r2SCAN+rVV10//rev-vdW-DF2 run on CCHCHCHC* → CHCHCHC* + C* on O-precovered Ru(0001) (9.8 O/nm²), in-plane cell area 1.02 nm² (remark: the same calculation in rev-vdW-DF2 missed its lab check on clean surfaces' barriers; the barrier may be too low, as DFT didn't follow the whole path) finished: activation barrier relative to the adsorbed reactant = 2.58 eV, transition-state energy relative to the separately adsorbed products = 1.18 eV, coverage-induced shift of the transition-state energy from its clean-surface value, both relative to the gas phase = 2.68 eV
RPBE//rev-vdW-DF2 run on the reaction Mo(CH2CHCHCH2)* → Mo(CH2CHCHCH)* + H* on Mo(110) finished: activation barrier relative to the adsorbed reactant = 0.69 eV